{"compound": "monoclinic VMoNb₂S₈", "space_group": "Pm, No. 6", "method": "DFT (PBE)", "DOS within ~0.4 eV of E_F [states/eV per atom]": 0.660}
{"compound": "trigonal Cu₂Co₂PtIr", "space_group": "P3m1, No. 156", "system": "ε_[0001] = +1.5%, uniaxial", "method": "DFT (PBEsol)", "DOS within ~0.4 eV of E_F [states/eV per atom]": 1.016, "DOS spin polarization near E_F [%]": -45.76, "largest single-site spin moment (m_max) [μ_B]": 1.752, "strain-induced change in total energy [meV atom⁻¹]": 2.737, "uniaxial stress (tension positive) [GPa]": 4.773}
{"compound": "tetragonal NbZrHf₂O₈", "space_group": "P4̄m2, No. 115", "system": "biaxial ε_∥ = +1.2%, (001) plane", "method": "DFT-LDA", "remark": "doubtful: the average over energy may be far from the value at the Fermi level itself, and can even change the other way", "DOS within ~0.4 eV of E_F [states/eV per atom]": 0.254}
{"compound": "orthorhombic Al₉Ta₂Ti", "space_group": "Fmmm, No. 69", "system": "biaxial ε_∥ = +1.5%, (001) plane", "method": "DFT (PBEsol)", "DOS within ~0.4 eV of E_F [states/eV per atom]": 0.270, "strain-induced change in total energy [meV atom⁻¹]": 7.036, "average in-plane normal stress (+ tensile, − compressive) [GPa]": 4.683}
{"compound": "monoclinic Ir₂CoRuSi₈", "space_group": "P2/m, No. 10", "system": "under 2.5 GPa pressure", "method": "DFT (PBEsol)", "DOS within ~0.4 eV of E_F [states/eV per atom]": 0.425}
{"compound": "orthorhombic ReMo₃S₈", "space_group": "Pmm2, No. 25", "method": "optB88-vdW", "DOS within ~0.4 eV of E_F [states/eV per atom]": 0.241}
{"compound": "trigonal Sn₂ReMoS₈", "space_group": "P3m1, No. 156", "system": "ε_[112̄0] = -1.2%, uniaxial", "method": "PBE+D3(BJ)", "DOS within ~0.4 eV of E_F [states/eV per atom]": 0.227, "strain-induced change in total energy [meV atom⁻¹]": 1.067, "uniaxial stress (tension positive) [GPa]": -1.492}
{"compound": "orthorhombic Mo₃WO₈", "space_group": "Cmmm, No. 65", "system": "cell parameters taken from WRu₃O₈", "method": "r2SCAN meta-GGA", "DOS within ~0.4 eV of E_F [states/eV per atom]": 0.440}
{"compound": "Fe3Co8Pd", "space_group": "P2/m", "system": "+2% biaxial strain in the (010) plane", "method": "DFT (PBE)", "DOS within ~0.4 eV of E_F [states/eV per atom]": 1.068, "DOS spin polarization near E_F [%]": -51.54, "largest single-site spin moment (m_max) [μ_B]": 2.686}
{"compound": "triclinic W₃Nb₂Ta", "space_group": "P1, No. 1", "method": "DFT-LDA", "DOS within ~0.4 eV of E_F [states/eV per atom]": 0.694}
{"compound": "trigonal V₃Nb₂ZrN₆", "space_group": "P3m1, No. 156", "system": "ε_[0001] = +2%, uniaxial", "method": "DFT (PBE)", "DOS within ~0.4 eV of E_F [states/eV per atom]": 0.394, "strain-induced change in total energy [meV atom⁻¹]": 6.438, "uniaxial stress (tension positive) [GPa]": 10.79}
{"compound": "trigonal Ge₂BiGaTe₅", "space_group": "P3m1, No. 156", "system": "P3m1 ordering, 40% unlike pairs", "method": "rev-vdW-DF2", "DOS within ~0.4 eV of E_F [states/eV per atom]": 0.343, "total energy minus that of the P3m1 configuration in which 20% of pairs are unlike [meV atom⁻¹]": 0.839}
{"compound": "MnTe", "space_group": "Cmcm", "method": "DFT (PBE)", "DOS within ~0.4 eV of E_F [states/eV per atom]": 0.542, "largest single-site spin moment (m_max) [μ_B]": 4.159, "expt.": "MnTe (NiAs type, P63/mmc): ordered moment 5 μB (for Mn)"}
{"compound": "cubic In₅AgSe₈", "space_group": "F4̄3m, No. 216", "method": "DFT (PBEsol)", "DOS within ~0.4 eV of E_F [states/eV per atom]": 0.271}
{"compound": "monoclinic MoWO₅", "space_group": "C2/m, No. 12", "system": "C2/m ordering, 71% unlike pairs", "method": "r2SCAN meta-GGA", "DOS within ~0.4 eV of E_F [states/eV per atom]": 0.311}
{"compound": "tetragonal Ga₄Fe₂WCrGe₄", "space_group": "I4̄2m, No. 121", "method": "DFT (PBE)", "DOS within ~0.4 eV of E_F [states/eV per atom]": 0.480, "DOS spin polarization near E_F [%]": -19.24, "largest single-site spin moment (m_max) [μ_B]": 1.684}